DFT results

Cs2PtIBr3 [Amm2], Te substituting for I, 1 in 4; r²SCAN+D3(BJ)-ATM; total spin magnetic moment of the cell: 1 μB; largest atomic spin magnetic moment: 0.259 μB
InGaAlAs$_{3}$ [P3m1], Si substitutional on Al, x_Si = 25%; PBEsol (remark: doubtful); total spin magnetic moment of the cell: 0.326 μB; largest atomic spin magnetic moment: 0.036 μB